| Crystal | Case | Theory | Result |
|---|---|---|---|
| gaseous Pt(CO)3(NMe3)⁺ | doublet, cation of: tricarbonyl(trimethylamine)platinum | ωB97X-D3(BJ) | Hirshfeld partial charge on platinum 0.31 e; min. signed Hirshfeld charge on one CO ligand 0.11 e; maximum Hirshfeld partial charge among the CO ligands 0.12 e; total Hirshfeld charge on trimethylamine (NMe3) 0.35 e; Hirshfeld spin population on the Pt atom 0.47; minimum Hirshfeld spin population on a single CO ligand 0.13 |
| gaseous Pt(CO)2(NCMe)⁺ | doublet, rearranged, cation of: (acetonitrile)dicarbonylplatinum | ωB97X-D3(BJ) | Hirshfeld partial charge on platinum 0.39 e; Hirshfeld spin population on the Pt atom 0.73 |